Computed values

With r2SCAN, we obtain for the point defect Vac_In× (next to 1 As and 3 P) in trigonal In3P2As (space group P3m1, no. 156) (24-atom cell, μ_i = μ_i(pure element)) (remark: doubtful: it includes the strain energy of another functional's geometry) an E_f of 4.37 eV. With PET-OMAD-S (machine-learned potential), we obtain for a neutral N vacancy (site 3 of 3) in Hf2Zr2N3 (space group R3m) (28-atom cell, from the pure elements) an E_f of 3.31 eV. Calculations on the point defect Hg_Te× (next to 4 Zn) in trigonal HgZn2SeTe2 (space group P3m1, no. 156) (24-atom cell, μ_i = μ_i(pure element)) with PBEsol yield an E_f of 2.39 eV. Calculations on the point defect Vac_Si× (8-fold site) in monoclinic PdNiSi2 (space group P21/m, no. 11) (32-atom cell, μ_i = μ_i(pure element)) with PBE yield an E_f of 1.18 eV. With r2SCAN+rVV10, we obtain for the point defect Vac_O× in rhombohedral GaSc3O6 (space group R-3, no. 148) (40-atom cell, μ_i = μ_i(pure element)) (remark: doubtful: it includes the strain energy of another functional's geometry) an E_f of 6.21 eV. Calculations on the point defect Vac_Mo× (site 3 of 3) in orthorhombic Mo3ReTe8 (space group Pmm2, no. 25) (24-atom cell, μ_i = μ_i(pure element)) with rVV10 yield an E_f of 2.56 eV. Calculations on a neutral Hf vacancy (site 1 of 2) in HfC (space group P63mc) (32-atom cell, C-rich) with revPBE (remark: doubtful: it includes the strain energy of another functional's geometry) yield an E_f of 7.65 eV. Calculations on the point defect Vac_Zn× (next to 4 Te) in monoclinic Hg3Zn2SeTe4 (space group Cm, no. 8) (30-atom cell, μ_i = μ_i(pure element)) with PBE+D3(BJ) (remark: doubtful: it includes the strain energy of another functional's geometry) yield an E_f of 1.61 eV. Calculations on the point defect Vac_Ga× in tetragonal Cu2GaBSe4 (space group I-4, no. 82) (32-atom cell, μ_i = μ_i(pure element)) with LDA yield an E_f of 2.19 eV. With SevenNet-0 (machine-learned potential), we obtain for the point defect Vac_Ta× in orthorhombic magnesium tantalate (MgTa2O6) (space group Pmn21, no. 31) (36-atom cell, μ_i = μ_i(pure element)) an E_f of 16.49 eV. Calculations on the point defect Vac_As× in trigonal AuCoAs2 (space group P-3m1, no. 164) (36-atom cell, μ_i = μ_i(pure element)) with PBE yield an E_f of 1.05 eV. Calculations on the point defect Vac_Ge× (site 2 of 2) in trigonal ScGe2SbTe5 (space group P3m1, no. 156) (36-atom cell, μ_i = μ_i(pure element)) with LDA (remark: doubtful: it includes the strain energy of another functional's geometry) yield an E_f of 0.56 eV. With SevenNet-l3i5 (machine-learned potential), we obtain for the point defect Vac_Ni× in cubic dinickel silicide (Ni2Si) (space group Fm-3m, no. 225) (24-site supercell, μ_Ni at the Ni-rich limit) an E_f of 1.10 eV. With PET-OMAD-S (machine-learned potential), we obtain for a neutral S vacancy (site 3 of 3) in Mo4S3Se5 (space group P3m1) (36-atom cell, from the pure elements) (remark: doubtful: it includes the strain energy of another functional's geometry) an E_f of 3.13 eV. With SevenNet-0+D3(BJ) (machine-learned potential), we obtain for the point defect H_i× in 2H-tungsten diselenide (24-site supercell, μ_W at the W-rich limit) an E_f of 0.96 eV. With PET-OMat-S (machine-learned potential), we obtain for the point defect Vac_Hf× (next to 4 I and 4 Si) in tetragonal Hf2Si2PI (space group P4mm, no. 99) (24-atom cell, μ_i = μ_i(pure element)) an E_f of 1.60 eV. Calculations on the point defect Au_i× in cubic gold (Au) (space group Fm-3m, no. 225) (27-atom cell, μ_i = μ_i(pure element)) with PBEsol yield an E_f of 6.12 eV. Calculations on the point defect Vac_Sn× (site 1 of 3) in orthorhombic Ag12Sn3Sb (space group Pmm2, no. 25) (32-atom cell, μ_i = μ_i(pure element)) with PBEsol (remark: doubtful) yield an E_f of 1.46 eV. With MACE-MPA-0 (machine-learned potential), we obtain for the point defect Vac_O× (site 3 of 4) in tetragonal PbSnO2 (space group I-4m2, no. 119) (32-atom cell, μ_i = μ_i(pure element)) (remark: doubtful: it includes the strain energy of another functional's geometry) an E_f of 3.32 eV. Calculations on the point defect Ge_Co× (6-fold site) in cubic Ti4Co7Ge6 (space group Im-3m, no. 229) (34-atom cell, μ_i = μ_i(pure element)) with MACE-MPA-0 (machine-learned potential) yield an E_f of 3.68 eV. Calculations on a neutral Nb vacancy in NbMoGe4 (space group Pmc21) (24-atom cell, from the pure elements) with PBEsol yield an E_f of 3.17 eV. Calculations on a neutral Sn vacancy in SnGeO4 (space group Cmmm) (24-atom cell, from the pure elements) with PBEsol (remark: doubtful) yield an E_f of 11.04 eV. With PBE, we obtain for a neutral O vacancy (4-fold site) in Hf3TiO8 (space group P-43m) (24-atom cell, from the pure elements) (remark: doubtful: it includes the strain energy of another functional's geometry) an E_f of 5.52 eV. With SevenNet-l3i5 (machine-learned potential), we obtain for the point defect N_i× in rhombohedral Ti8C5 (space group R-3m, no. 166) (26-site supercell, μ_Ti at the Ti-rich limit) an E_f of -3.65 eV.